DFT results

- amorphous-phase InGaZnO₄, O atom (bonded to 3 In and 1 Ga; 3.99 Å from the defect) at an O vacancy holding one H (charge +1; as H on metal; the missing O was bonded to 1 In and 2 Ga; nearest metals Ga at 1.9 Å, Ga at 2.1 Å, In at 2.3 Å, Zn at 2.8 Å and Zn at 3.1 Å): r²SCAN (remark: such values missed their lab check; a learned potential made the glass; includes a lasting rearrangement of the glass) C_Q (e²qQ/h) of ¹⁷O 3.54 MHz, ηQ 0.32